According to HISS, a Si dangling-bond center (•Si≡N3) with its Si replaced by As near the interface between SiO$_{2}$ and the underlying Si$_{3}$N$_{4}$ (6.8 Å from interface 1 on the amorphous Si$_{3}$N$_{4}$ side) (remark: one site in one model; a metastable level in HSE06; the same calculation in HSE06 missed its lab check) has a transition level above valence band of amorphous Si3N4 (+2/+1) of 1.39 eV, a transition level above valence band of amorphous Si3N4 (0/-1) of 3.74 eV and a transition level above valence band of amorphous Si3N4 (-1/-2) of 3.71 eV.